First-principles data

r²SCAN+U predicts that Sr6PbFe4O10Br4Cl2 (Pmm2) has a mass density of 4.79 g/cm^3 and an energy above the lowest-energy combination of other phases of 43 meV atom⁻¹.
r²SCAN+rVV10 predicts that Cs5RbIn2Bi2As2 (C2) has a mass density of 4.96 g/cm^3 and a cohesive energy of the solid of 2.34 eV per atom.
r²SCAN gives alpha-quartz SiO2 (P3221) a mass density of 2.63 g/cm^3 and a cohesive energy of the solid of 6.47 eV per atom. In experiments on SiO2 (P3221), the density is 2.65 g/cm³ (β-quartz (low-temperature form, trigonal), 293 K) and the cohesive energy is 1851 kJ/mol (quartz, 0 K).
r²SCAN predicts that Sc2BO (Cmcm) has a mass density of 4.00 g/cm^3, an energy above the lowest-energy combination of other phases of 72 meV atom⁻¹, a cohesive energy of the solid of 6.15 eV per atom and a density of states at the Fermi energy of 0.30 per eV per atom.